When a Ga atom (with a share of the trapped electrons; neighbours O at 1.88, 1.88 and 1.93 Å; nearest metal In at 2.64 Å; 2.56 Å from the defect) at interstitial H (charge -1; as a hydroxyl; nearest metals Zn at 2.4 Å, Zn at 2.4 Å, In at 2.5 Å, Ga at 2.6 Å and In at 2.6 Å) in a-InGaZnO4 model prepared by cooling at 270 K/ps is calculated with LAK ΔSCF on r2SCAN geometries (remark: not checked against measurements; a learned potential made the glass; metals trap two of the electrons, and in HSE06 such forms are almost never as stable as charge +1; without the cell's charged background, about 0.2 eV higher per unit of positive charge), the ΔEB(Ga 2p) with respect to the pristine-film Ga average is -0.40 eV.
We ran r2SCAN on a Zn atom (neighbours O at 1.92, 1.96, 1.97 and 1.98 Å; nearest metal Zn at 2.97 Å; 4.26 Å from the defect) at interstitial H (charge 0; as H on metal; nearest metals Ga at 1.8 Å, Ga at 2.5 Å, Zn at 2.7 Å, Zn at 3.1 Å and Zn at 3.3 Å) in In-Ga-Zn oxide (amorphous, 1:3:6 metal atomic ratio) (remark: a learned potential made the glass; the isotropic part lacks core polarization; this form is never the stable one in HSE06) and found that its A_iso(⁶⁷Zn) is -10.6 MHz, its principal ⁶⁷Zn HFCC (smallest in magnitude) is -4.7 MHz, its ⁶⁷Zn hyperfine principal value (intermediate in magnitude) is -12.1 MHz and its largest-magnitude principal component of the zinc-67 hyperfine interaction is -15.1 MHz.
When interfacial Mn in the Rh(111)/Si3N4(0001) coincidence interface (beta polymorph of Si3N4) (1 solute per 1.56 nm², 25:3 surface unit cell match, twist angle 30°, Si3N4 strain 2% and 2%) is calculated with PBEsol (remark: the same calculation in r2SCAN missed its lab check; an idealized interface, with no sites tried inside the Si3N4; includes a transfer of charge that parted faces wouldn't have), the effect of solute on work of separation, per solute atom, Rice-Wang (positive = cohesion-enhancing, negative = embrittling), Si3N4-side fracture surface carrying the solute is 0.48 eV.
When the reaction [C2H5S]* + Mo(CO)6 → [C2H5S]Mo(CO)5* + CO at a full inhibitor layer of ethanethiol (bound by EtSH + OH* → C2H5S* + H2O; 4.5 per nm²), less one molecule per cell, on a-Al2O3 with an OH site density of 7.2 sites/nm² (cell footprint 1.11 nm²) is calculated with ωB97M-V//r2SCAN+rVV10 (remark: not checked against measurements; one patch of a glass that a learned potential made; the slab has a lower form), the ETS relative to the separated reactants is 0.53 eV, the reaction barrier from the adsorbed state is 1.28 eV, the reaction energy from the separated reactants to the adsorbed products is -0.18 eV and the reaction energy between isolated reactants and isolated products is 0.04 eV.
We ran r2SCAN+rVV10 on r2SCAN geometries on an extra Mo atom in organosilicate glass (SiCOH) with CH2 as a quarter of its bridges (Fermi level at mid-gap) (remark: not checked against measurements; the glass is a bond-switching model; no lower charge was tried) and found that its most stable charge state is 1 e.
When cyclo[CH(O)CHCHCHCHCH]_ad + O_ad → cyclo[CCHCH(O)CHCHCH]_ad + OH_ad on the (0001) surface of Ru is calculated with optB88-vdW//rev-vdW-DF2 (remark: not checked against measurements), the reaction energy with each species adsorbed separately is 1.09 eV.
When the gas-phase reaction CoCp(CO)2 + C6H5OH → Co(OC6H5)(CO)2 + CpH (second reactant: a molecular model of a phenolic hydroxyl; surface modeled: an oxidised carbon mask, or a resist) is calculated with PBE0-D3(BJ)//ωB97X-D3(BJ) (remark: not checked against measurements; a ground state's spin is unsure), the ΔH_rxn at 298 K is 120.1 kJ mol⁻¹.
When Ca/1H-MoSe2 monolayer with one upper-face Se monovacancy (one Ca atom, no substrate) is calculated with r2SCAN+rVV10 (remark: this method missed its lab check), the E_bind at the most favourable binding site, free-atom reference, positive when bound is 4.05 eV, the energy of the transition state for crossing the sheet, with the free atom as zero is 1.61 eV, the adsorption energy at the most stable site relative to bulk Ca, negative if more stable than the bulk is -1.82 eV and the transition-state energy of through-layer migration, bulk calcium as reference is 3.84 eV.
When a free-standing (010) slab of monoclinic (P21/c) Hf0.5Zr0.5O2 with 6 cation layers (cations ordered in alternating Hf and Zr planes, 2 H2O per surface, in-plane cell area 27 Å²) is calculated with PBEsol on r2SCAN+rVV10 geometries (remark: not checked against measurements), the relative energy ΔE taking the bulk m-phase (P21/c) and isolated H2O at 0 K as zero is -64.0 meV per cation.
When the SbH2 + H⁻ channel of DEA to gaseous SbH3 is calculated with ωB97M-V//ωB97X-D3(BJ) (remark: not checked against measurements), the thermodynamic threshold (T = 0 K) is 2.01 eV.
We ran rev-vdW-DF2//r2SCAN+rVV10 on the reaction Zn* + Cl* + HCOOH(g) → Zn(HCOO)* + HCl(g) at a top Zn atom (originally bonded to 4 Cl) on (100) facet of δ-ZnCl2 (simulation cell with a 1.82 nm² cross-section parallel to the surface) (remark: not checked against measurements) and found that its energy change on ligand uptake is 0.22 eV.
We ran r2SCAN on the I2 stacking fault on (0001) in Zn (P63/mmc) (remark: rough) and found that its expansion normal to the fault plane is 0.19 Å.
When HfRh3 (Pm-3m) is calculated with TASK (remark: not checked against measurements), the Fermi surface area (both spin channels included) is 42.2 Å⁻², the vF (Fermi-surface average) is 5.91 ×10⁵ m/s and the g(EF), electronic density of states per atom at the Fermi level is 0.794 states/(eV atom).
When manganese substituted on the Al sublattice at the symmetric (112)[1-10] tilt grain boundary in θ-CuAl2 (with 1.21 solute atoms per square nanometre) is calculated with r2SCAN + Landauer transport (remark: this method missed its lab check on pure metals' clean boundaries; may include another fault beside the boundary; a lower structure may exist; what a magnetic solute adds depends strongly on the functional; may not be converged), the spin-resolved specific resistance (spin up) is 1.24 fΩ m² and the spin-resolved specific resistance (spin down) is 1.44 fΩ m².
We ran harmonic transition-state theory on r2SCAN+rVV10//rev-vdW-DF2 on the Mo(110) surface reaction step Al(CH3)2(s) + MoO2F2(s) → Al(CH3)2F(s) + MoO2F(s), with (s) denoting an adsorbed surface species (remark: the same calculation in rev-vdW-DF2 missed its lab check on barriers; only an estimate, as no saddle converged) and found that its log10 of the forward rate constant in s⁻¹ at 200 °C, per site at unit coverages is 8.9, its log10 of the forward rate constant in s⁻¹ at 300 °C, per site at unit coverages is 9.5 and its log10 of the forward rate constant in s⁻¹ at 400 °C, per site at unit coverages is 9.9.
We ran ωB97M-V/SMD//B3LYP-D4 with no outer waters on aqueous [Cu(C6H4N3)(H2O)4]⁺ (square pyramidal, doublet, ligand bound by 1 ring N; ligand, in any protonation state: benzotriazole) and found that its IAO partial charge of Cu is 1.43 e, its intrinsic atomic orbital charge on the benzotriazole ligand is -0.69 e, its mean IAO fragment charge per aquo ligand is 0.06 e, its intrinsic atomic orbital (IAO) charge of the most positive hydrogen is 0.445 e and its spin density condensed to the copper atom is 0.74.
When the reaction [C2H5S]* + Hf(NMe2)4 → NMe2* + [C2H5S]Hf(NMe2)3 (Hf(NMe2)4 = tetrakis(dimethylamido)hafnium) at a full inhibitor layer of diethyl sulfide (bound by Et2S → C2H5S* + C2H5*; 2.7 per nm²) on W (110), bare (cell footprint 1.48 nm²) is calculated with optB88-vdW//r2SCAN+rVV10 (remark: not checked against measurements), the reaction energy from the separated reactants to the adsorbed products is 1.33 eV and the reaction energy between isolated reactants and isolated products is 2.01 eV.
We ran r2SCAN on the point defect Sr_Si in zinc-blende GeSi (F-43m) and found that its closest strontium–germanium distance, charge state +1 is 2.80 Å, its off-centre displacement of the Sr atom at charge +1 is 1.26 Å, its closest strontium–germanium distance, charge state 0 is 2.78 Å, its off-centre displacement of the Sr atom at charge 0 is 1.22 Å, its closest strontium–germanium distance, charge state -1 is 2.80 Å and its off-centre displacement of the Sr atom at charge -1 is 1.21 Å.
When the reaction RhCl(PF3)2* → RhCl(PF3)* + PF3* on Rh(111) is calculated with r2SCAN+rVV10//rev-vdW-DF2 (remark: this method puts whole depositions too far uphill; the slab's lower magnetic state isn't used), the reaction energy with each species adsorbed separately is -0.51 eV.
When an F atom (bonded to Hf of the surface) of reacted CF2 (split into CHF (with H from the slab, on O) and F (on Hf)) on HfO2(-111) (monoclinic, hydroxylated, 2.3 terminal OH nm⁻² + 2.3 bridging OH nm⁻²) (adsorbed at a surface density of 0.76 × 10¹⁴ per cm²) is calculated with r2SCAN on r2SCAN+rVV10 geometries (remark: other products may be lower), the Bader effective charge of fluorine in the ground state is -0.72 e, the F Bader charge (core-hole state, incl. hole charge) is 0.01 e and the ΔN_Bader of the adsorbate (core-hole state minus ground state, overestimates charge transfer) is 0.27.
When a pair of neutral Fe and La atoms in vacuum (lowest state found, impact parameter b = 0, vs. Ecm) is calculated with scalar-relativistic MP2 (remark: not checked against measurements; less sure, as one determinant describes the pair poorly; far from CCSD(T), as second order isn't enough), the minimum approach distance at an energy of 1 eV is 1.517 Å, the minimum approach distance at an energy of 3 eV is 1.490 Å and the minimum approach distance at an energy of 10 eV is 1.406 Å.
When interstitial Co in Ta2AlC (P63/mmc) is calculated with r2SCAN, the magnetic moment on the Co atom is 0.0 Bohr magnetons, the relaxation volume ΔV_rel is 7.0 Å3, the minimum Co-Al distance is 2.17 Å and the minimum Co-Ta distance is 2.80 Å.
When gaseous Ga(guan)3 (guan: N,N'-diisopropyl-2-dimethylamidoguanidinato) is calculated with PBE0-D3(BJ), the d_min(Ga-N), central atom to ligand is 2.027 Å, the longest Ga-N bond length, centre to ligand is 2.135 Å, the intrinsic atomic orbital charge on the central Ga is 0.88 e and the Bader charge of the central Ga atom is 1.84 e.
We ran ωB97M-V//ωB97X-D3(BJ) on the breakup of the free SeH(SH)⁻ ion into separated SeH and SH⁻ fragments (remark: not checked against measurements) and found that its 0 K dissociation energy is 0.94 eV.
When the antipolar Pbca phase of ZrO2 (no applied stress or strain) is calculated with r2SCAN+rVV10, the Zr effective coordination number is 6.8, the mean bond length at Zr sites is 2.150 Å, the O effective coordination number is 3.5 and the mean bond length at O sites is 2.148 Å.
When the gas-phase dissociative ionization e⁻ + SiPh(OMe) → SiPh + OCH3⁺ (rearranged) + 2 e⁻ is calculated with PBE0-D3(BJ)//ωB97X-D3(BJ) (remark: not checked against measurements), the thermodynamic threshold (T = 0 K) is 11.79 eV.
We ran one-shot HSE06 on r2SCAN+rVV10 orbitals and geometries on a free-standing (010) film of 6 cation layers cut from brookite (Pbca) TiO2 (indexed on a 9.2 × 5.4 × 5.1 Å cell, bare) (remark: not checked against measurements) and found that its surface energy σ (mean of both faces) is 0.91 J/m2.
When the gas-phase reaction SiPh(OMe)3 + NH3 → Si(NH2)(OMe)3 + C6H6 is calculated with CCSD(T)//PBE0-D3(BJ) (remark: not checked against measurements; the barrier from the reactants' complex may be much higher), the single-step enthalpy of the transition state relative to separated reactants at 298 K is 190.0 kJ mol⁻¹.
When the Al + Al system (two neutral atoms in free space) (lowest state found, impact parameter b = 0, vs. Ecm) is calculated with scalar-relativistic LDA (remark: not checked against measurements), the minimum approach distance at an energy of 1000 eV is 0.3659 Å and the minimum approach distance at an energy of 3000 eV is 0.2253 Å.
We ran r2SCAN+rVV10 on perovskite SrTiO3 ((110) film at +1% biaxial strain, space group Cc, pseudocubic axes a ≤ b) (remark: not checked against measurements; its symmetry isn't settled; omits the quantum motion that keeps real SrTiO3 non-polar) and found that its average polar displacement of Ti along a is 0.027 Å, its average Ti polar off-centering along b is 0.027 Å and its average Ti polar off-centering along c is 0.091 Å.
When a vacancy of O in α-quartz GeO2 (P3121) (charge 0, atom: Ge with 3 O at 1.77 to 1.78 Å and 1 Ge at 2.51 Å, 1.5 Å from the defect) is calculated with r2SCAN ΔSCF (remark: such values missed their lab check), the Ge 2p core-level shift (CLS) referenced to the ideal bulk crystal is -0.31 eV, the initial-state Ge 2p binding-energy shift with respect to the pristine crystal is 0.16 eV and the final-state term of the Ge 2p CLS (referenced to the defect-free bulk) is -0.47 eV.
When rhombohedral Mo6SbS8 (R-3) (r2SCAN-relaxed structure) is calculated with HSE06 + Boltzmann transport with a constant mean free path (remark: the same calculation in r2SCAN missed its lab check; a component's sign depends on the scattering that is assumed; so anisotropic that a polycrystal's value can lie far from the mean), the 295 K ordinary Hall coeff. (low field, B along a, − for electrons, + for holes) is 6.08 ×10⁻¹⁰ m³/C, the normal Hall coefficient at 295 K in a weak magnetic field parallel to c (negative for n-type conduction) is 5.28 ×10⁻¹⁰ m³/C and the low-field ordinary Hall constant at 295 K, averaged over field directions (positive if hole-like) is 5.81 ×10⁻¹⁰ m³/C.